Calculated properties

## CdZnTe2 [P4/mmm]
HSE results
computed bandgap energy: 0.00 eV

## MgZr$_2$Pt$_9$ [P4/mmm], +1% (110) biaxial strain
GGA-PBEsol results
computed bandgap energy: 0.00 eV

## zirconium disilicide [P6$_2$22]
HSE results
computed bandgap energy: 0.00 eV
observed: ZrSi2 (Cmcm): band gap = 0 eV (metallic, no gap)

## TaV$_2$Ti$_2$Si$_{10}$ [I4/mmm]
r²SCAN results
computed bandgap energy: 0.00 eV